Simulation summary

Compound; Symmetry; Case; Theory; Remark; Result; measured
SiGe; Pnnm; -; r²SCAN; -; ΔE_f 0.03 eV per atom; -
tetragonal NTaTi; #129; -; TPSS; -; ΔE_f -0.82 eV per atom; -
Sc4HfTiIr6; C2/m; -; HSE06; -; ΔE_f -1.15 eV per atom; -
tetragonal Li2MgSiTe4; #121; uniaxially strained by -2% along [100]; LDA; -; "strain energy 0.732 meV per atom; tension-positive uniaxial stress -0.388 GPa"; -
tetragonal Al2PbS4; #97; -; GW (G0W0 from HSE06); -; calculated minimum direct band gap 3.380 eV; -
monoclinic CdCo4Ge4In; #12; -; PET-OMat-S (machine-learned potential); -; volume per atom 15.5 Å^3/atom; -
orthorhombic CuHfNiPd; #47; -; PET-OMat-S (machine-learned potential); -; bulk elastic modulus 161 GPa; -
trigonal CuIn2Pt3; #164; -; PBEsol; -; "min. optical phonon freq. at Γ (imag. as negative) 47.23 1/cm; ab-plane electron-phonon resistivity at 300 K 24.92 uOhm cm; phonon contribution to the c-axis resistivity at 300 K 19.47 uOhm cm; EPC constant λ 0.698; mean free path l_e of conduction electrons at 300 K 6.380 nm"; -
cubic PtSi; #221; -; r²SCAN; -; calculated electronic band gap 0.00 eV; PtSi (phase not stated): band gap 0 eV (metallic, no gap)
trigonal Cu2Ga2S5; #164; cell parameters taken from Mn2Ga2S5; LDA; doubtful; density of states within about 0.2 eV of the Fermi energy 0.490 states/eV per atom; -
orthorhombic Cd3STe4Zn2; #44; -; HSE06; -; CBM effective mass 0.12 mₑ; -
trigonal Al2As3In2P; #156; (10-10) plane strained biaxially by +2.4%; r²SCAN; -; calculated minimum direct band gap 0.835 eV; -
rhombohedral Cl6GeNa2Sr; #146; -; DD-r²SCANH; -; calculated minimum direct band gap 6.569 eV; -
ScLaPt2Al2; P-3m1; -; LDA; -; volume per atom 19.2 Å^3/atom; -
IrPdCuAl; F-43m; -; N12; -; bulk elastic modulus 202 GPa; -
tetragonal NbPd2Zn; #139; -; HSE06; -; volume per atom 15.1 Å^3/atom; -
orthorhombic CrCu5; #65; -; PBEsol; not the ground state; "density of states within about 0.2 eV of the Fermi energy 0.501 states/eV per atom; spin polarization P close to the Fermi level 4.95 %; G_Hill 56.81 GPa; VRH Young's modulus 151.8 GPa; largest single-site spin moment (m_max) 3.090 Bohr magnetons; VRH Poisson's ratio 0.336"; -
rhombohedral Cd3Mg2S2Se3; #160; -; rVV10; -; CBM effective mass 0.12 mₑ; -
ZrTiAu; Imma; -; PET-OMAD-S (machine-learned potential); -; volume per atom 18.3 Å^3/atom; -
rhombohedral CdMn2O6Ti; #146; -; LAK; -; magnetization M 0.80 μB per atom; -
tetragonal GdOSe2Te; #129; [100]–[001] shear strain: +3.6%; PBEsol; -; "density of states within about 0.2 eV of the Fermi energy 0.141 states/eV per atom; spin polarization P close to the Fermi level 0.47 %; largest single-site spin moment (m_max) 6.854 Bohr magnetons; strain energy 1.548 meV per atom; tangential stress 0.643 GPa"; -
NaCaLaBr6; P3; -; HSE06; -; calculated electronic band gap 5.05 eV; -
RbK2H2F; I4/mmm; +0.75% biaxial strain in the (001) plane; PET-MAD-S 1.6 (machine-learned potential); -; "strain energy 0.386 meV per atom; avg. in-plane stress (+ = tension) 0.367 GPa"; -
ScMoFe4; F-43m; -; PET-OMat-S (machine-learned potential); without LO-TO splitting; top zone-centre optical mode 360 1/cm; -